- magnesium pyrovanadate (No. 12), biaxially strained by -1.5% in the (100) plane, cell otherwise fixed: LDA energy difference ΔE with respect to the unstrained lattice 4.514 meV per atom, average in-plane stress (tensile positive) -4.264 GPa
- BeHg₂Se₅Zn₂ (No. 119), [100] axis strained uniaxially by -1.2%: PET-OMAD-S+D3(BJ) (machine-learned potential) energy difference ΔE with respect to the unstrained lattice 0.665 meV per atom, uniaxial normal stress (compression negative) -0.774 GPa
- Hf₂N₂S (No. 71), [010] axis strained uniaxially by -2.4%: PBEsol (remark: doubtful) energy difference ΔE with respect to the unstrained lattice 7.211 meV per atom
- silver lanthanum double molybdate (No. 82), biaxially strained by +3% in the (001) plane, cell otherwise fixed: SevenNet-l3i5 (machine-learned potential) energy difference ΔE with respect to the unstrained lattice 11.34 meV per atom, average in-plane stress (tensile positive) 3.766 GPa
- Cd₃Se₇Zn₄ (No. 160), (0001) in-plane biaxial strain of +2%: r²SCAN+D4 energy difference ΔE with respect to the unstrained lattice 6.318 meV per atom, average in-plane stress (tensile positive) 1.981 GPa
- cobalt mononitride (No. 216), [110] axis strained uniaxially by -1.5%: PET-OMAD-S (machine-learned potential) energy difference ΔE with respect to the unstrained lattice 0.565 meV per atom, uniaxial normal stress (compression negative) -1.573 GPa
- stannite-type Cu₂HgSiTe₄, [100] axis strained uniaxially by +1.6%: PET-OMat-S (machine-learned potential) energy difference ΔE with respect to the unstrained lattice 0.823 meV per atom, uniaxial normal stress (compression negative) 0.567 GPa
- Ga2Al2BAs5 (R3m), +1.5% biaxial strain in the (10-10) plane: PET-OMat-S+D3(BJ) (machine-learned potential) energy difference ΔE with respect to the unstrained lattice 4.549 meV per atom, average in-plane stress (tensile positive) 2.281 GPa
- Au₂Cu₂SbSn (No. 107), (001) in-plane biaxial strain of +1%: MACE-MPA-0 (machine-learned potential) energy difference ΔE with respect to the unstrained lattice 0.882 meV per atom, average in-plane stress (tensile positive) 0.731 GPa
- ordered Ba₀.₅Ca₀.₅As (No. 187), [11̄00] axis strained uniaxially by +1%: PET-OMat-S+D3(BJ) (machine-learned potential) energy difference ΔE with respect to the unstrained lattice 0.363 meV per atom, uniaxial normal stress (compression negative) 0.402 GPa
- InGa7Se6S2 (P3m1), +2% uniaxial strain along [11-20], other dimensions held: rVV10 energy difference ΔE with respect to the unstrained lattice 2.572 meV per atom, uniaxial normal stress (compression negative) 1.587 GPa
- corundum-type gallium sesquioxide, under uniaxial strain of +4.5% in the [11̄00] direction, other dimensions fixed: r2SCAN energy difference ΔE with respect to the unstrained lattice 22.64 meV per atom, uniaxial normal stress (compression negative) 15.80 GPa